At the transition-state theory on r2SCAN+rVV10 level, the reaction O-H* + HfCp(OMe)3 → O-Hf(C5H5)(OMe)2* + MeOH (HfCp(OMe)3 = (cyclopentadienyl)trimethoxohafnium) on amorphous HfO2 with 6.7 OH per nm² (1.19 nm² cell, gas at 10 Pa) (remark: this method missed its lab check on sticking probabilities; includes a surface proton's move; one patch of a glass that a learned potential made) shows a log10 of the site-normalized net reaction rate in s⁻¹ at 150 °C, with competing channels neglected of 1.8, a log10 of the site-normalized net reaction rate in s⁻¹ at 250 °C, with competing channels neglected of 4.0, a log10 of the site-normalized net reaction rate in s⁻¹ at 350 °C, with competing channels neglected of 4.1 and a log10 of the site-normalized net reaction rate in s⁻¹ at 450 °C, with competing channels neglected of 4.0. According to transition-state theory on HSE06-D3(BJ)//r2SCAN+rVV10, the reaction [C2H3O2]* + Ru(C6H6)(chd) → [C2H3O2]Ru(C6H6)* + chd (Ru(C6H6)(chd) = (benzene)(1,3-cyclohexadiene)ruthenium) at a full inhibitor layer of acetic acid (bound by AcOH + OH* → C2H3O2* + H2O; 3.4 per nm²), less one molecule per cell, on amorphous SiO2 with 4.1 OH per nm² (1.45 nm² cell, gas at 10 Pa) (remark: not checked against measurements; from a constrained structure, not a true saddle; one patch of a glass that a learned potential made; other bonds change too; the constraint may raise the top; the slab has a lower form; the true top may be higher; with estimated vibrations) has a log10 of the site-normalized net reaction rate in s⁻¹ at 150 °C, with competing channels neglected of -32.1, a log10 of the site-normalized net reaction rate in s⁻¹ at 250 °C, with competing channels neglected of -26.3 and a log10 of the site-normalized net reaction rate in s⁻¹ at 350 °C, with competing channels neglected of -22.3. At the transition-state theory on HSE06-D3(BJ)//r2SCAN+rVV10 level, the reaction N-H* + MoOF4 → N-MoOF3* + HF at a full inhibitor layer of acetylacetone (enol) (bound by Hacac + NH2* → C5H7O2* + NH3; 3.4 per nm²), less one molecule per cell, on amorphous Si3N4 with 4.3 NH2 and 4.3 NH per nm² (1.16 nm² cell, gas at 10 Pa) (remark: not checked against measurements; its edge-sharing tetrahedra may be unusually reactive; one patch of a glass that a learned potential made; the slab has a lower form; with estimated vibrations) shows a log10 of the site-normalized net reaction rate in s⁻¹ at 250 °C, with competing channels neglected of -6.8, a log10 of the site-normalized net reaction rate in s⁻¹ at 400 °C, with competing channels neglected of -5.4 and a log10 of the site-normalized net reaction rate in s⁻¹ at 550 °C, with competing channels neglected of -4.4. According to transition-state theory on optB88-vdW//r2SCAN+rVV10, the reaction Hf(MeCp)2Me(OMe) → C14H19HfO* + H* (by C-H scission; Hf(MeCp)2Me(OMe) = methoxo(methyl)bis(methylcyclopentadienyl)hafnium) at a full inhibitor layer of butanethiol (bound by BuSH → C4H9S* + ½ H2; 5.7 per nm²) on clean Ru(0001) (in-plane cell area 1.57 nm², pressure of the gas 10 Pa) (remark: not checked against measurements; a surface atom is drawn up, over an unknown barrier; from a constrained structure, not a true saddle; the final products' energy is unknown; the inhibitors move aside, over an unknown barrier; with estimated vibrations) has a log10 of the site-normalized net reaction rate in s⁻¹ at 150 °C, with competing channels neglected of -72.5, a log10 of the site-normalized net reaction rate in s⁻¹ at 250 °C, with competing channels neglected of -59.5 and a log10 of the site-normalized net reaction rate in s⁻¹ at 350 °C, with competing channels neglected of -50.6. According to transition-state theory on r2SCAN+rVV10, the reaction [C2H4S]H* + RuO4 → [C2H4S]ORuO2(OH)* at a full inhibitor layer of ethanethiol (bound by EtSH → C2H5S* + ½ H2; 6.1 per nm²) on clean Cu(111) (in-plane cell area 1.48 nm², pressure of the gas 10 Pa) (remark: not checked against measurements; a product has no bond to the surface, and might desorb; each molecule is taken to wait as the bound ion; other bonds change too; the adsorbed precursor is ionized, so this holds only at about one per cell; with estimated vibrations) has a log10 of the site-normalized net reaction rate in s⁻¹ at 150 °C, with competing channels neglected of -0.9, a log10 of the site-normalized net reaction rate in s⁻¹ at 250 °C, with competing channels neglected of -0.3 and a log10 of the site-normalized net reaction rate in s⁻¹ at 350 °C, with competing channels neglected of -0.2. According to transition-state theory on r2SCAN+rVV10, the reaction [C2H3O2]* + Mo(PhEt)2 → [C2H3O2]Mo(PhEt)* + PhEt (Mo(PhEt)2 = bis(ethylbenzene)molybdenum) at a full inhibitor layer of acetic acid (bound by AcOH → C2H3O2* + ½ H2; 7.4 per nm²) on bare W(110) (1.48 nm² cell, gas at 10 Pa) (remark: not checked against measurements; from a constrained structure, not a true saddle; with estimated vibrations) has a log10 of the site-normalized net reaction rate in s⁻¹ at 150 °C, with competing channels neglected of -16.2, a log10 of the site-normalized net reaction rate in s⁻¹ at 250 °C, with competing channels neglected of -13.7 and a log10 of the site-normalized net reaction rate in s⁻¹ at 350 °C, with competing channels neglected of -11.9. At the transition-state theory on optB88-vdW//r2SCAN+rVV10 level, the reaction Mo(NtBu)2(NMe2)2 → Mo(NtBu)2(NMe2)* + NMe2* (Mo(NtBu)2(NMe2)2 = bis(tert-butylimido)bis(dimethylamido)molybdenum) at a full inhibitor layer of trimethoxy(propyl)silane (bound by Si(nPr)(OMe)3 → SiC5H13O2* + CH3O*; 1.7 per nm²) on bare TiN(100) (1.78 nm² cell, gas at 10 Pa) (remark: not checked against measurements; a product has no bond to the surface, and might desorb; its electronic state is in doubt; the product can fall back, so it assumes a further step that takes 1 s; with estimated vibrations) shows a log10 of the site-normalized net reaction rate in s⁻¹ at 150 °C, with competing channels neglected of -22.4, a log10 of the site-normalized net reaction rate in s⁻¹ at 250 °C, with competing channels neglected of -19.6 and a log10 of the site-normalized net reaction rate in s⁻¹ at 350 °C, with competing channels neglected of -18.9. At the transition-state theory on HSE06-D3(BJ)//r2SCAN+rVV10 level, the reaction [C4H9O3P]H* + MoCl5 → [C4H9O3P]MoCl4* + HCl at a full inhibitor layer of butylphosphonic acid (bound by BuPO3H2 + OH* → PC4H10O3* + H2O; 5.4 per nm²), less one molecule per cell, on amorphous Al2O3 with 7.2 OH per nm² (1.11 nm² cell, gas at 10 Pa) (remark: not checked against measurements; a chelated product may be lower; from a constrained structure, not a true saddle; one patch of a glass that a learned potential made; the reference layer relaxed to a lower form; the slab has a lower form; the true top may be higher; with estimated vibrations) shows a log10 of the site-normalized net reaction rate in s⁻¹ at 250 °C, with competing channels neglected of 3.4, a log10 of the site-normalized net reaction rate in s⁻¹ at 400 °C, with competing channels neglected of 2.2 and a log10 of the site-normalized net reaction rate in s⁻¹ at 550 °C, with competing channels neglected of 1.3.